Computed values

Crystal, Symmetry, Case, Method, Remark, Result
CF adsorbed on Pt(111), -, -, optB88-vdW//rev-vdW-DF2, the same calculation in rev-vdW-DF2 missed its lab check, "formation energy taking CH4(g), HF(g) and H2(g) as reference states 1.19 eV"
"Si(100)-(2×1), with one I on each dimer atom", -, "etch step (*Si)2(*SiI)SiI + H2O(g) → (*Si)2(*SiI)Si(OH) + HI(g) (H2O replacing I), 1.18 nm² cell", HSE06-D3(BJ)//r2SCAN+rVV10, "includes the strain of a crowded layer; its k-points omit Γ, so the gap may be too wide", "calculated HOMO–LUMO gap of the thin slab before the step, including surface states 1.84 eV; highest occupied level of the slab relative to the vacuum level before reaction -5.86 eV; lowest unoccupied level of the slab relative to the vacuum level before reaction -4.01 eV; calculated HOMO–LUMO gap of the thin slab at the transition state, including surface states 1.81 eV; calculated thin-slab E_gap incl. surface states after reaction and desorption of any volatile product 1.80 eV; highest occupied energy level of the slab relative to vacuum after the reaction step and removal of any gaseous product -5.81 eV"
bare (110)-oriented tantalum surface, -, "ordered monolayer of the phosphonic acid C8H19O3P (R-PO(OH)2 → RPO3H* + ½ H2, R = octyl)", optB88-vdW on rev-vdW-DF2 geometries, "not checked against measurements; a small difference, which magnifies errors", differential reaction energy per molecule from 3.72 to 4.35 molecules/nm² (negative = favorable) -4.1 eV; differential reaction energy per molecule from 4.35 to 5.21 molecules/nm² (negative = favorable) -3.4 eV
orthorhombic MgZnO2, "Pmc21, No. 26", "Er incorporated on the Mg sublattice (Er_Mg), an ordered alloy", hybrid DFT (HSE06), -, minimum Er–O interatomic distance in charge state +1 2.11 Å; off-center displacement of Er (charge state +1) 0.08 Å
triclinic Ge4SeS3, "P-1, No. 2", "Al incorporated on the Ge sublattice (Al_Ge), an ordered alloy, on the 2i site with 3 S neighbours at a mean 2.44 Å", r2SCAN+rVV10 with HSE06 band edges, a charge may not be stable; this method missed its lab check, (1+/0) defect level above the top of the valence band 0.67 eV; donor ionization energy (1+/0) 0.95 eV; acceptor ionization energy (0/1-) 0.84 eV; (0/1-) defect level below the bottom of the conduction band 0.77 eV
I loss from SiH2I2* to give SiH2I* and I* on the Si-terminated (10-12) facet of TaSi2 already carrying 11.8 Si adatoms per nm², -, 1.53 nm² cell, optB88-vdW//rev-vdW-DF2, the same calculation in rev-vdW-DF2 missed its lab check on clean surfaces' barriers; it binds differently on the clean surface, "TS energy shift, covered minus clean surface, gas-referenced 0.41 eV"
the reaction SiFN(CH3)2* → N(CH3)2* + SiF* on Co/Si-terminated CoSi2(110), -, -, rev-vdW-DF2, this method missed its lab check; the surface itself rearranges, barrier height from the adsorbed reactant to the transition state 0.49 eV
the reaction MoBr4* + Si* → MoBr3* + SiBr* on Si-terminated tetragonal MoSi2(112) precovered with 16.9 Si per nm², -, 1.24 nm² cell, r2SCAN+rVV10//rev-vdW-DF2, the same calculation in rev-vdW-DF2 missed its lab check on clean surfaces' barriers; the layer has a lower arrangement that the search missed; the surface itself rearranges; the layer rearranges into a lower form than its reference; the clean surface's value is doubtful, "TS energy shift, covered minus clean surface, gas-referenced -1.05 eV"